DFT results

CdBe2ZnS4 (P3m1) was studied in SevenNet-l3i5 (machine-learned potential), where its lowest Γ-point phonon frequency excluding acoustic modes (imaginary reported as negative) equals 46.79 cm⁻¹.

intermetallic WCoFe6 (Fmmm, no. 69) was studied in EAM (force field) (remark: doubtful: it relaxed to a cell whose proportions differ from the given one's by over 8%), where its lowest Γ-point phonon frequency excluding acoustic modes (imaginary reported as negative) equals -82.24 cm⁻¹.

scandium hafnium nitride (ScHf2N3) (P-3m1, no. 164) was studied in PET-OMAD-S (machine-learned potential), where its lowest Γ-point phonon frequency excluding acoustic modes (imaginary reported as negative) equals 113.8 cm⁻¹.

Within PET-MAD-S 1.6+D3(BJ) (machine-learned potential), C6F4S4 (P21/c) is found to have a lowest Γ-point phonon frequency excluding acoustic modes (imaginary reported as negative) of 36.83 cm⁻¹.

ordered Si0.5Ge0.5 (P-6m2, no. 187) (+0.75% equibiaxial strain in (10-10)) was studied in r²SCAN, where its lowest Γ-point phonon frequency excluding acoustic modes (imaginary reported as negative) equals 66.61 cm⁻¹.

Within GGA-PBEsol, intermetallic Fe2In3 (P-3m1, no. 164) is found to have a lowest Γ-point phonon frequency excluding acoustic modes (imaginary reported as negative) of 84.73 cm⁻¹.

Within GGA-PBEsol, La4InSbSe2 (P2/m, no. 10) is found to have a lowest Γ-point phonon frequency excluding acoustic modes (imaginary reported as negative) of 58.71 cm⁻¹.

Within SevenNet-l3i5+D3(BJ) (machine-learned potential), C4H12Br4FeP (F-43m, no. 216) is found to have a lowest Γ-point phonon frequency excluding acoustic modes (imaginary reported as negative) of 38.86 cm⁻¹.

magnesium scandium oxide (Mg2Sc2O5) (P63/mmc, no. 194) was studied in SevenNet-l3i5 (machine-learned potential), where its lowest Γ-point phonon frequency excluding acoustic modes (imaginary reported as negative) equals 52.11 cm⁻¹.

Within SevenNet-l3i5 (machine-learned potential), intermetallic BaNi2Ga5 (Immm, no. 71) is found to have a lowest Γ-point phonon frequency excluding acoustic modes (imaginary reported as negative) of -38.24 cm⁻¹.

PtCu5 (P2/m) was studied in HSE, where its lowest Γ-point phonon frequency excluding acoustic modes (imaginary reported as negative) equals 73.24 cm⁻¹.

strontium tin telluride (SrSn2Te3) (P-3m1, no. 164) was studied in rVV10+SOC, where its lowest Γ-point phonon frequency excluding acoustic modes (imaginary reported as negative) equals 32.19 cm⁻¹.

Within PET-MAD-S 1.6 (machine-learned potential), In2AlBAs4 (Amm2) is found to have a lowest Γ-point phonon frequency excluding acoustic modes (imaginary reported as negative) of 49.22 cm⁻¹.

Ga3Al3P4As2 (P3m1, no. 156) was studied in PET-OMAD-S (machine-learned potential), where its lowest Γ-point phonon frequency excluding acoustic modes (imaginary reported as negative) equals 45.49 cm⁻¹.

Within PET-OMat-S (machine-learned potential), zirconium iron cobalt silicide (ZrFeCoSi) (P4222, no. 93) is found to have a lowest Γ-point phonon frequency excluding acoustic modes (imaginary reported as negative) of 80.70 cm⁻¹.

Within r2SCAN+D3(BJ), C3H5AuClN (P21/m, no. 11) (pressure: 0.5 GPa) is found to have a lowest Γ-point phonon frequency excluding acoustic modes (imaginary reported as negative) of 32.86 cm⁻¹.

C32H34N2O2S2 (P-1, no. 2) (pressure: 4.5 GPa) was studied in HSE06+D3(BJ), where its lowest Γ-point phonon frequency excluding acoustic modes (imaginary reported as negative) equals 56.58 cm⁻¹.

nickel telluride (Ni3Te4) (R-3m, no. 166) was studied in MACE-MPA-0 (machine-learned potential), where its lowest Γ-point phonon frequency excluding acoustic modes (imaginary reported as negative) equals 40.45 cm⁻¹.

molybdenum iridium silicide (MoIr3Si5) (P3m1, no. 156) was studied in HSE, where its lowest Γ-point phonon frequency excluding acoustic modes (imaginary reported as negative) equals 55.60 cm⁻¹.

vanadium cobalt germanide (VCoGe2) (P4/nmm, no. 129) was studied in SevenNet-0 (machine-learned potential) (remark: doubtful: it relaxed to a cell whose proportions differ from the given one's by over 8%), where its lowest Γ-point phonon frequency excluding acoustic modes (imaginary reported as negative) equals 73.43 cm⁻¹.

BaAsF (Cmcm, no. 63) was studied in SevenNet-l3i5 (machine-learned potential) (remark: doubtful: it relaxed to a cell whose proportions differ from the given one's by over 8%), where its lowest Γ-point phonon frequency excluding acoustic modes (imaginary reported as negative) equals 27.30 cm⁻¹.

Within MACE-MPA-0+D3(BJ) (machine-learned potential), BaSb2Nb2O9 (I4/mmm, no. 139) is found to have a lowest Γ-point phonon frequency excluding acoustic modes (imaginary reported as negative) of -118.0 cm⁻¹.

Within HSE12s, WMn2AlB4 (Pmmm) (remark: doubtful) is found to have a lowest Γ-point phonon frequency excluding acoustic modes (imaginary reported as negative) of 122.9 cm⁻¹.

intermetallic VCu7 (Fm-3m, no. 225) was studied in HISS, where its lowest Γ-point phonon frequency excluding acoustic modes (imaginary reported as negative) equals 92.61 cm⁻¹.